DFT results

Task: estimate the ωB97M-V/C-PCM//B3LYP-D4 result for the aqueous cleavage of the Si-O bond of Si(OH)3-OAs(OH)2 (a cluster model of arsenic-doped oxide) by OH⁻ with N(CH3)4⁺ (associative route in 1 M pre-associated etchant with 3 extra explicit solvent waters, an alternative to the lowest-lying route located) (remark: this method missed its lab check).
Answer: largest free energy barrier at 25 °C measured from the reactants or any preceding minimum 64.5 kJ/mol

Task: estimate the PBEsol on rescaled r2SCAN geometries result for P trapped at a vacancy of Ti in TiN [Fm-3m] (remark: not checked against measurements; the small cell strains the interstitial, raising its energy).
Answer: base-10 logarithm of the number of vacancies per host atom needed to bind half of the phosphorus atoms at 100 °C -84.4, base-10 logarithm of the number of vacancies per host atom needed to bind half of the phosphorus atoms at 400 °C -46.9 and base-10 logarithm of the number of vacancies per host atom needed to bind half of the phosphorus atoms at 800 °C -29.6

Q: What does r2SCAN give for an added Cl atom (bonded to 2 Hf at 2.35 to 2.51 Å and 1 Ti at 2.69 Å; 2.4 Å into the amorphous HfO2 from the electrode's outer plane) at Cl on O's site (2.4 Å into the amorphous HfO2 from the electrode's outer plane) in a stack of a-HfO2/a-SiO2 MIM structure (TiN(001) electrodes, added O dose of 1.7 × 10¹⁴ atoms/cm²) (remark: one small model of the interface; the stack has a lower, rebuilt form; includes a wider rearrangement of the stack)?
A: The Bader partial charge q of chlorine (ground state) is -0.70 e and the increase in electron population on the core-hole atom from states within about 1 eV of the Fermi energy is 0.03.

Q: What does PBEsol give for the band of the rock of CH3 bonded to Zn (2 modes per cell) at the reacting site after the step Zn(CH3)2(g) + H* → ZnCH3* + CH4(g) (at a surface P atom; with one H on each dimer) on H-covered In0.5Ga0.5P(001)-2×2 (1.3 nm² cell) (remark: not checked against measurements; the product may have lower forms; rough, from few k-points)?
A: The IR intensity per cell summed over both in-plane directions is 72 km/mol.